Computed values

## CaSe (calcium selenide) (Fm-3m, cubic), keeping the PbSe lattice
LDA results
harmonic mean of the directional hole effective masses: 0.388 m_e

## LaO6Sc2Y (Fm-3m, cubic), keeping the LaYAl2O6 lattice
PBE results
harmonic mean of the directional hole effective masses: 0.656 m_e

## vacancy-ordered double perovskite cesium platinum iodide, (111) in-plane biaxial strain of +1.6%
r2SCAN results
remark: doubtful
harmonic mean of the directional hole effective masses: 1.018 m_e

## Al3AsP2 (P3m1, trigonal)
WC results
harmonic mean of the directional hole effective masses: 0.306 m_e
shear modulus (VRH average): 43.54 GPa
Young's modulus E in the Hill approximation: 111.0 GPa
elastic constant C11: 148.8 GPa
elastic constant C12: 53.46 GPa

## SSeSn, 2D slab, biaxially strained in plane by +1.6%
r2SCAN+rVV10 results
remark: doubtful
harmonic mean of the directional hole effective masses: 0.410 m_e

## Ba2O6TiZr (Pmm2, orthorhombic), uniaxial strain ε = +1.5% along [001]
PBEsol results
remark: doubtful
harmonic mean of the directional hole effective masses: 1.314 m_e

## BaO6PbSn2 (P4/mmm, tetragonal)
PBEsol results
remark: doubtful
harmonic mean of the directional hole effective masses: 1.409 m_e

## Al2AsSb (R3m, rhombohedral)
PBEsol+D3 results
harmonic mean of the directional hole effective masses: 0.191 m_e

## F3O4PSn3 (R3, rhombohedral), uniaxial strain ε = +0.8% along [1-100]
PBE results
remark: doubtful
harmonic mean of the directional hole effective masses: 4.045 m_e

## F2I2PbSr (R-3m, rhombohedral)
PBEsol results
harmonic mean of the directional hole effective masses: 1.262 m_e

## SnWO5 (Pm), +1.5% biaxial strain in the (010) plane
r2SCAN results
remark: doubtful
harmonic mean of the directional hole effective masses: 2.013 m_e

## Sc5InN6 (Cmmm), +1.5% biaxial strain in the (100) plane, other dimensions held
PBE results
harmonic mean of the directional hole effective masses: 0.347 m_e
E(ε) − E(0): 6.915 meV atom⁻¹
mean biaxial stress (tension positive): 6.255 GPa

## HfSiO4 (Fmmm), +1.2% biaxial strain in the (100) plane
LDA results
remark: doubtful
harmonic mean of the directional hole effective masses: 1.633 m_e

## Ba2O6PbTi (Amm2, orthorhombic), uniaxial strain ε = -3% along [100]
PBEsol results
harmonic mean of the directional hole effective masses: 1.262 m_e
E(ε) − E(0): 7.425 meV atom⁻¹
axial stress under uniaxial loading (tensile positive): -5.379 GPa

## AlInN2 (P3m1, trigonal), ε = +3% along [0001], all other strain components zero
r2SCAN results
harmonic mean of the directional hole effective masses: 0.441 m_e

## S4Se2Sn3 (Cm, monoclinic), (001) in-plane biaxial strain of -2.25%
LDA results
harmonic mean of the directional hole effective masses: 0.639 m_e

## Mg2Cd4Se3Te3 (P3m1), -2.4% uniaxial strain along [11-20]
PBEsol results
harmonic mean of the directional hole effective masses: 0.215 m_e
E(ε) − E(0): 2.353 meV atom⁻¹
axial stress under uniaxial loading (tensile positive): -0.989 GPa

## HfZrO4 (HZO) (Pc, monoclinic), (001) in-plane biaxial strain of -1.5%
r2SCAN results
harmonic mean of the directional hole effective masses: 2.021 m_e
E(ε) − E(0): 8.053 meV atom⁻¹
mean biaxial stress (tension positive): -7.531 GPa

## KSbS2 (C2/c)
BLYP results
harmonic mean of the directional hole effective masses: 0.953 m_e

## Sr2HfSnO6 (I4/m)
PBEsol results
remark: doubtful
harmonic mean of the directional hole effective masses: 2.157 m_e

## AlGaIn2N4 (R3m, rhombohedral)
PBEsol results
harmonic mean of the directional hole effective masses: 0.187 m_e

## clausthalite (lead selenide), +1.6% equibiaxial strain in (001), other strain components zero
r2SCAN results
harmonic mean of the directional hole effective masses: 0.151 m_e
E(ε) − E(0): 6.141 meV atom⁻¹
mean biaxial stress (tension positive): 2.034 GPa
lab value: unstrained PbSe (Fm-3m): hole mass 0.34 m_e (weighted average)

## Cd5SeTe4 (R3m, rhombohedral)
optB88-vdW results
harmonic mean of the directional hole effective masses: 0.130 m_e

## NbO8TaY2 (P2, monoclinic), external pressure of 8 GPa
r2SCAN results
harmonic mean of the directional hole effective masses: 1.813 m_e